First-principles data

Task: estimate the HSE06 result for Ag2CaCl9Rb3 (#164).
Answer: calculated band-gap energy 0.0 eV

Q: What does r2SCAN give for MgZr4InN2 (P-6m2)?
A: The V_zz(Mg) is -2.21 ×10²¹ V/m², the asymmetry parameter η of the Mg EFG tensor is 0.00, the Mg quadrupolar coupling constant C_Q (absolute value) is 10.6 MHz, the highest NQR transition frequency for Mg is 3.18 MHz, the V_zz(In) is -25.0 ×10²¹ V/m² and the asymmetry parameter η of the In EFG tensor is 0.00.

Q: What does r2SCAN+rVV10 give for NaCaB5O6(OH)6·5H2O (P-1)?
A: The 45 component of the elastic stiffness tensor in Voigt notation is 4.2 GPa, the 46 component of the elastic stiffness tensor in Voigt notation is 1.7 GPa and the 56 component of the elastic stiffness tensor in Voigt notation is -0.4 GPa.

Q: What does r2SCAN give for F8GeZn2 (#12)?
A: The E_form is -2.6 eV atom⁻¹.